DFT results

compound & case & functional & remark & result \\
\hline
TiN(001)/HfO2(010)/TiN(001) heterostructure with HfO2 in the monoclinic phase & O atom (bonded to 1 Si at 1.68 Å and 2 Hf at 2.15 to 2.31 Å; bonded to the added Si; 2.1 Å into the monoclinic HfO2(010) from the electrode's outer plane) at Si on Ti's site (0.5 Å outside the electrode's outer plane) in a stack & PBEsol ΔSCF on r2SCAN geometries & atoms' shifts narrowly missed their lab check; one small model of the interface; the stack has a lower, rebuilt form; the oxide's binding energies are probably too high & Fermi-level-referenced O 1s binding energy (calibrated with one measured line) 531.36 eV \\
clean Al(111) surface & O atom (bonded to C; one of 2 alike) of intact adsorbed CoCp(CO)2, surface concentration Γ = 0.91 nm⁻² & RPBE ΔSCF on r2SCAN+rVV10 geometries & its lab check passed, but had no case like this; partly dissociated, with a bond stretched by over 18% & O 1s BE (vs. EF, one-point calibration to experiment) 532.43 eV \\
hydroxylated bixbyite Y2O3(111) surface with 3.1 bridging OH groups per nm² & surface O atom (bonded to H and 3 Y; donating an H bond to O; 0.6 Å below the adsorbate-free surface's top heavy atom) beside reacted EtOH (split into C2H5O (on Y) and H (on O)), surface concentration Γ = 0.52 nm⁻² & r2SCAN ΔSCF on r2SCAN+rVV10 geometries & its lab check passed, but had no case like this; other products may be lower & O 1s BE (vs. E_vac of the adsorbate-free surface, one-point calibration to experiment) 535.24 eV; O 1s relative binding energy (substrate line set to zero) 2.35 eV; initial-state component of the O 1s binding energy shift with respect to the substrate line 1.15 eV; final-state (screening) contribution to the O 1s binding energy shift from the substrate line 1.20 eV \\
OH-terminated m-ZrO2(-111) (4.5 bridging OH nm⁻²) & surface O atom (bonded to H and Zr, and to Hf of the adsorbate; 0.9 Å above the adsorbate-free surface's top heavy atom) beside intact adsorbed HfBr4, surface concentration Γ = 0.75 nm⁻² & PBEsol ΔSCF on r2SCAN+rVV10 geometries & its lab check passed, but had no case like this; a bond of the surface opens & O 1s BE (vs. E_vac of the adsorbate-free surface, one-point calibration to experiment) 536.54 eV; O 1s relative binding energy (substrate line set to zero) 1.71 eV \\
AlN(0001) with three NH2 and one NH3 per four outermost Al atoms, one on each & O atom (in CO2; bonded to C; accepting an H bond from N) of reacted CO2 (turned into CH2NO2 (with NH2 from the slab, on Al)), surface concentration Γ = 1.00 nm⁻² & r2SCAN ΔSCF on r2SCAN+rVV10 geometries & its lab check passed, but had no case like this; the slab has an unscreened polarization field; the slab's own field lowers the top's lines by roughly 0.55 eV against the substrate's; other products may be lower & O 1s BE (vs. E_vac of the adsorbate-free surface, one-point calibration to experiment) 535.45 eV \\
hydroxylated wurtzite ZnO(0001) surface with 5.6 OH per nm² in bridge sites & O atom (bonded to C, and to 2 Zn of the surface) of intact adsorbed hexafluoroacetylacetone (enol), surface concentration Γ = 0.92 nm⁻² & PBEsol ΔSCF on r2SCAN+rVV10 geometries & its lab check passed, but had no case like this; the slab has an unscreened polarization field; the slab's own field lowers the top's lines by roughly 0.2 eV against the substrate's; a bond of the surface opens & O 1s BE (vs. E_vac of the adsorbate-free surface, one-point calibration to experiment) 534.62 eV; O 1s relative binding energy (substrate line set to zero) 1.09 eV \\
La2O3(0001) (hexagonal, hydroxylated, 10.0 OH/nm²) & surface O atom (bonded to H and 2 La, and to Al of the adsorbate; donating an H bond to O; 0.2 Å above the adsorbate-free surface's top heavy atom) beside the adsorbed product of the step O-AlEt2* + H2O → O-AlEt(OH)* + C2H6 (earlier: AlEt3 monomer binds at O-H and loses Et as C2H6), surface concentration Γ = 0.83 nm⁻² & r2SCAN ΔSCF on r2SCAN+rVV10 geometries & its lab check passed, but had no case like this; one of several forms of this termination; the surface is metastable, as it has a lower form; the product may have lower forms; a little less sure, as it converged slowly & O 1s BE (vs. E_vac of the adsorbate-free surface, one-point calibration to experiment) 535.32 eV \\
non-crystalline InGaZnO4 carrying 6.9 OH per nm² of surface & surface O atom (bonded to H and In, and to Al of the adsorbate; level with the adsorbate-free surface's top heavy atom) beside the adsorbed product of the step O-H* + O-AlEt2* → (O)2AlEt* + C2H6 (earlier: AlEt3 monomer binds at O-H and loses Et as C2H6), surface concentration Γ = 0.86 nm⁻² & PBEsol ΔSCF on r2SCAN+rVV10 geometries & its lab check passed, but had no case like this; one small patch, and a learned potential made the glass; the surface is metastable, as it has a lower form; the product may have lower forms & O 1s BE (vs. E_vac of the adsorbate-free surface, one-point calibration to experiment) 536.71 eV; O 1s relative binding energy (substrate line set to zero) 2.07 eV \\
non-crystalline Ta2O5 carrying 4.7 OH per nm² of surface & surface O atom (bonded to 2 Ta; 2.0 Å below the adsorbate-free surface's top heavy atom) beside the adsorbed product of the step O-Zr(C5H5)(NMe2)2* + H2O → O-Zr(C5H5)(NMe2)(OH)* + HNMe2 (earlier: ZrCp(NMe2)3 binds at O-H and loses NMe2 as HNMe2), surface concentration Γ = 0.79 nm⁻² & r2SCAN ΔSCF on r2SCAN+rVV10 geometries & its lab check passed, but had no case like this; one small patch, and a learned potential made the glass; the surface is metastable, as it has a lower form; the product may have lower forms & O 1s BE (vs. E_vac of the adsorbate-free surface, one-point calibration to experiment) 534.66 eV; O 1s relative binding energy (substrate line set to zero) -0.57 eV; initial-state component of the O 1s binding energy shift with respect to the substrate line -0.57 eV; final-state (screening) contribution to the O 1s binding energy shift from the substrate line 0.00 eV \\
clean monoclinic HfO2(-111) slab & O atom (in C12H10Co2O6; bonded to C; one of 3 alike) of reacted dicobalt hexacarbonyl tert-butylacetylene (rearranged), surface concentration Γ = 0.76 nm⁻² & r2SCAN ΔSCF on r2SCAN+rVV10 geometries & its lab check passed, but had no case like this; other products may be lower; less sure, as electrons probably drifted into a level that the hole pulls down & O 1s BE (vs. E_vac of the adsorbate-free surface, one-point calibration to experiment) 539.40 eV; O 1s relative binding energy (substrate line set to zero) 3.92 eV; final-state (screening) contribution to the O 1s binding energy shift from the substrate line 0.72 eV \\
Ge(100)-(2×1), with one OH and one H on each dimer, and every OH on the same side of the row & surface O atom (bonded to H and Ge, and to Zn of the adsorbate; 0.1 Å below the adsorbate-free surface's top heavy atom) beside the adsorbed product of the step O-H* + ZnEt2 → O-ZnEt* + C2H6, coverage 0.78 per nm² & PBEsol ΔSCF on r2SCAN+rVV10 geometries & its lab check passed, but had no case like this; the product may have lower forms & O 1s BE (vs. E_vac of the adsorbate-free surface, one-point calibration to experiment) 536.56 eV \\
Si(100)-(2×1), with one F on each dimer atom & O atom (in CH2O2; bonded to H and C) of reacted HCOOH (inserted into a surface Si-Si bond), coverage 0.85 per nm² & PBEsol ΔSCF on r2SCAN+rVV10 geometries & other products may be lower & O 1s BE (vs. E_vac of the adsorbate-free surface, one-point calibration to experiment) 539.31 eV \\
a-Si2N2O whose surface holds 1.7 NH2, 3.4 OH and 3.4 NH per nm² & O atom (bonded to C, and to Si of the surface; accepting an H bond from O) of intact adsorbed MeCHO, surface concentration Γ = 0.85 nm⁻² & r2SCAN ΔSCF on r2SCAN+rVV10 geometries & its lab check passed, but had no case like this; one small patch, and a learned potential made the glass; the surface is metastable, as it has a lower form; at best metastable, as a reacted form is lower & O 1s BE (vs. E_vac of the adsorbate-free surface, one-point calibration to experiment) 537.01 eV; O 1s relative binding energy (substrate line set to zero) 0.65 eV; initial-state component of the O 1s binding energy shift with respect to the substrate line 0.39 eV; final-state (screening) contribution to the O 1s binding energy shift from the substrate line 0.26 eV \\
bare Cu2O(111) surface & O atom (in CH3O3S; bonded to S; one of 2 alike) of reacted MeSO3H (split into CH3O3S (on Cu) and H (on O)), surface concentration Γ = 0.81 nm⁻² & HSE06 ΔSCF on r2SCAN+rVV10 geometries & its lab check passed, but had no case like this; another termination may be more stable; the surface is metastable, as it has a lower form; includes a rearrangement of the slab; other products may be lower & O 1s BE (vs. E_vac of the adsorbate-free surface, one-point calibration to experiment) 536.64 eV; O 1s relative binding energy (substrate line set to zero) 0.97 eV \\
(101) surface of α-cristobalite SiO2 with OCH3 at a coverage of 4.9 nm⁻² & surface O atom (bonded to C and Si, and to Al of the adsorbate; 0.9 Å below the adsorbate-free surface's top heavy atom) beside reacted AlMe2Cl (split into CH3AlCl (on O) and C2H6 (with CH3 from the slab, with no bond to the surface)), surface concentration Γ = 0.61 nm⁻² & HSE06 ΔSCF on r2SCAN+rVV10 geometries & its lab check passed, but had no case like this; other products may be lower & O 1s BE (vs. E_vac of the adsorbate-free surface, one-point calibration to experiment) 538.44 eV; O 1s relative binding energy (substrate line set to zero) 1.65 eV \\
clean Ir(111) surface & O atom (in CO; bonded to C) of the adsorbed product of the step W(CO)6 → W(CO)5* + CO*, surface concentration Γ = 0.98 nm⁻² & PBEsol ΔSCF on r2SCAN+rVV10 geometries & its lab check passed, but had no case like this; the product may have lower forms & O 1s BE (vs. EF, one-point calibration to experiment) 532.10 eV \\